Computed values

[Au(NO3)(OH)]⁻(aq), linear, singlet, ligand bound by 1 O; ligand, in any protonation state: nitrate by ωB97M-V/SMD//B3LYP-D4 with no outer waters → WBI(Au–O_ligand) 0.29, Wiberg bond index (WBI) between Au and the hydroxo ligand 0.47